Calculated properties

the transition state of the gas-phase protolysis Ru(CH3)Cp(CO)2 + CH3CH2OH → Ru(CH3CH2O)Cp(CO)2 + CH4, singlet path / ωB97X-D3(BJ) / magnitude of the imaginary wavenumber: 1029 cm-1 / length of the additional Ru-H bond between the two reactants: 1.88 Å / Mayer bond order (MBO) of the additional Ru–H bond linking the reactants: 0.18 / Hirshfeld charge of the first reactant fragment: 0.20 e